Simulation summary

PBEsol on HSE06 geometries run on elemental silicon (Si), substitutional Ag atom adjacent to an interstitial H atom (Ag_Si–H_i), charge 0, spin 1, about C3v symmetry, nucleus: Si with 4 Si at 2.35 to 2.36 Å, 5.8 Å from the atom with the most spin, mean of 6 alike (remark: not fully relaxed; the isotropic part lacks core polarization) finished: ²⁹Si Fermi contact term = -4.21 MHz, anisotropic ²⁹Si hyperfine constant b (A∥ = a + 2b) = -1.10 MHz
PBEsol on HSE06 geometries run on 4H-SiC (P63mc), Cl on C's site next to Ti on Si's site, 4H polytype, charge 0, spin 1/2, on the quasi-cubic site of C and the quasi-cubic site of Si, about Cs symmetry, nucleus: Si with 4 C at 1.84 to 1.94 Å, 2.7 Å from the atom with the most spin, mean of 2 alike (remark: the ground state is unsure; the isotropic part lacks core polarization) finished: ²⁹Si Fermi contact term = -32.3 MHz, anisotropic ²⁹Si hyperfine constant b (A∥ = a + 2b) = -0.75 MHz